Computed values

| Formula | System | Functional | C–Cl bond length [Å] | C–H bond length [Å] | d(C–C) [Å] |
|---|---|---|---|---|---|
| gaseous CH2ClCH2Cl | name: 1,2-dichloroethane | ωB97X-D3(BJ) | 1.783 | 1.088 | 1.514 |